Within r2SCAN+rVV10, (010)-oriented NiSi (Pnma axes, b shortest) with 14.2 fluorine atoms per square nanometer adsorbed on its previously bare surface (simulation cell with a 1.13 nm² cross-section parallel to the surface) (remark: a rebuilt layer, which a real surface needn't reach; from a provisional projection; the starting surface has a lower form) is found to have a mean ICOHP of the intact back bonds to Ni, Si before the modification (surface Si bonded to 1 F of the added atoms) of -2.22 eV and a mean ICOHP of the intact back bonds to Ni, Si after the modification (surface Si bonded to 1 F of the added atoms) of -2.42 eV.